According to PBEsol, K2AgAuZrS4 (C222, no. 21) has a mixing energy relative to K2Ag2ZrS4 and K2Au2ZrS4 in the C222 structure of 1.031 meV/atom. According to HSEsol, a neutral vacant Cu site (VCu) in Cu2Cr3SbSe8 (R-3m, no. 166) (28-atom cell) has a M_tot per cell of 17.05 μ_B and a highest spin magnetic moment among all atomic sites of 3.127 μ_B. At the BEEF-vdW level, a neutral vacant Cu site (VCu) (14-fold site) in Pd5Cu5B2 (F-43m, no. 216) (24-atom cell) shows a mean density of states in a window of roughly ±0.4 eV centred on E_F of 0.342 states/eV per atom. According to r2SCAN, SrMg2H6 (10-11) (P-31m, no. 162) (10.0 Å film) has an electron affinity (EA) of 1.98 eV. According to PBEsol, a Hg-for-In substitution (HgIn) in SrScPt2In (I-4m2, no. 119) (1 in 5) has a ΔE_sub of 0.47 eV. At the N12 level, Ag2MnSnS4 (I-42m, no. 121) shows a highest spin magnetic moment among all atomic sites of 4.151 μ_B. According to r2SCAN, a Pb-for-Mg substitution (PbMg) in SrMg2InGe (I4mm, no. 107) (1 in 10) has a cell parameter a of 4.611 Å, a c-axis length of 12.21 Å, a mean dopant–neighbour distance over the 8 closest atoms of 3.144 Å and an atomic volume change ΔΩ/Ω_0 of 1.736 %. According to HSE06, a Ni-for-Nb substitution (NiNb) in Cr3Si-type Nb3Si (1 in 24) has a mean density of states in a window of roughly ±0.4 eV centred on E_F of 0.697 states/eV per atom. At the rMS-RPBEl level, an As-for-S substitution (AsS) in ordered KLiS0.5Se0.5 (P4mm, no. 99) (1 in 4) (remark: doubtful: it includes the strain energy of another functional's geometry) shows a ΔE_sub of 2.81 eV. At the PBEsol level, MgCuAs (P3m1, no. 156) shows an E_f of -0.29 eV per atom. At the optB88-vdW level, the (100) surface of SrMg2Zn2 (I4/mmm) (6.6 Å film) shows a calculated band gap of 0.00 eV. At the PBEsol level, a (100) film of Pt3Ni (about 8 Å thick) shows a magnetic moment of 0.31 μ_B/atom.